Calculated properties

According to Boltzmann equation in r²SCAN, with O's mass set to 48, PdRhO2 delafossite (temperature: 300, mass of: O, mass: 48.0) (remark: without scattering by electrons; metallic, and in good metals electrons carry most of the heat; the lattice part leaves out scattering by electrons, so may be too high) has a κL along b at 300 K (r2SCAN, phonon BTE, modified mass for one element) of 45.57 W/mK and a κph ∥ c (300 K, phonon BTE, DFT-r2SCAN, modified mass for one element) of 52.94 W/mK.